Ti3RuAl2N2 (P3m1) | PET-MAD-S 1.6 (machine-learned potential) | lowest ω_opt(Γ) (< 0 if imaginary): 81.77 cm⁻¹
AuMnO2 (C2/m) | GGA-PBEsol (remark: not the ground state) | lowest ω_opt(Γ) (< 0 if imaginary): 98.96 cm⁻¹
VWP2 (P-3m1) | GGA-PBEsol | lowest ω_opt(Γ) (< 0 if imaginary): 204.4 cm⁻¹ | e-ph resistivity at 300 K (I ∥ ab): 23.74 μΩ-cm | phonon contribution to the c-axis resistivity at 300 K: 12.58 μΩ-cm | electron-phonon coupling constant λ: 0.287 | electron mean free path λ (300 K): 7.362 nm
In3GaN4 (Pm) | r²SCAN | lowest ω_opt(Γ) (< 0 if imaginary): 86.70 cm⁻¹